First-principles data

Formula, Symmetry, System, Functional, Remark, Result, measured
Bi3Ca5O, I4/mcm, -, r²SCAN+rVV10, -, V/N 28.1 Å^3/atom, -
diaspore (AlO2H), -, -, r²SCAN+rVV10, -, calculated density 3.41 g cm⁻³; energy relative to competing phases -22 meV per atom; E_coh 5.49 eV atom⁻¹, "density = 3.378 g/cm³ (diaspore, X-ray)"
Cs4Sm4Si4OS15, P1, no spin, r²SCAN+rVV10, -, V/N 26.4 Å^3/atom, -
Hf5K4O12, P-3m1, -, HSE06, -, theoretical bandgap energy 4.79 eV, -
cubic Hf3N4, -, (110) face, r²SCAN, -, surface energy γ 2.37 J m-2, -
Zn2SrO3, Pnma, -, r²SCAN, -, calculated density 5.34 g cm⁻³; energy relative to competing phases 79 meV per atom; E_coh 4.23 eV atom⁻¹, -
chalcopyrite MgGeAs2, -, -, r²SCANh, -, theoretical direct gap Eg^dir 1.72 eV; calculated density 4.19 g cm⁻³; energy relative to competing phases 5 meV per atom, -
Ti9Zr27BN36, Cm, no spin, r²SCAN, -, V/N 11.5 Å^3/atom, -
Pb4Th5, P6_3/mcm, -, RPBE, −3.00 eV on another face, Ead of N using RPBE -2.75 eV, -
MgCdSe2, P-4m2, -, r²SCAN, -, bulk elastic modulus 50 GPa, -
Hf6ThBa2O16, R-3, -, r²SCAN, -, V/N 13.6 Å^3/atom, -
AgInSeS, I212121, (102) surface, r²SCAN+rVV10, -, surface energy γ 0.54 J m-2, -
K2In2B2P4O16(OH)2, P-1, -, r²SCAN, -, bulk elastic modulus 60 GPa, -
TcLa4Si5O18, P1, -, r²SCAN, -, E_f -3.12 eV atom⁻¹, -
SrTbF5, P21/c, -, r²SCAN, 4f moments left out, net magnetic moment μ 0.00 μB per atom, -
Ge3AsP2, C2/m, -, an optimally tuned hybrid (PBE-based), -, tuned fraction of short-range exact exchange 15.8 %; spread of the Wannier function used for tuning 2.13 Å², -